Task: estimate the scalar-relativistic ωB97M-V result for the V + Os system (two neutral atoms in free space) (lowest electronic state found, relative to the separate atoms) (remark: not checked against measurements).
Answer: interaction energy (0.3 Å apart) 9725.9 eV, interaction energy (0.35 Å apart) 6488.6 eV, interaction energy (0.4 Å apart) 4422.3 eV, interaction energy (0.45 Å apart) 3089.6 eV, interaction energy (0.5 Å apart) 2218.0 eV and interaction energy (0.6 Å apart) 1211.7 eV